DFT results

Formula, System, Functional, Remark, Average ICOHP of the F-Si bonds for added F coordinated to 1 Si [eV], Mean F-Si bond order (ICOBI) for added F bonded to 1 Si
"Si₀.₅Ge₀.₅(100)-(2×1), one H per dimer atom, with 0.8 HF nm⁻² adsorbed", 1.23 nm² cell, r²SCAN+rVV10, "a rebuilt layer, which a real surface needn't reach; from a provisional projection; one random arrangement of the alloy", -7.80, 0.64
"F-covered Si(100) at 5.1 F atoms/nm², starting from the clean p(2×2) buckled-dimer surface", 1.18 nm² cell, r²SCAN+rVV10, from a provisional projection, -8.12, 0.66
"initially bare CoSi2(111), ending in a Si-Co-Si trilayer, after adsorbing 16.4 F per nm²", 1.10 nm² cell, r²SCAN+rVV10, "a rebuilt layer, which a real surface needn't reach; from a provisional projection; r2SCAN+rVV10's magnetism here may be an artefact", -8.60, 0.66
"α-quartz SiO2(0001) with 9.7 geminal silanols per nm², after adsorbing 5.6 HF per nm²", 1.44 nm² cell, r²SCAN+rVV10, from a provisional projection, -8.35, 0.60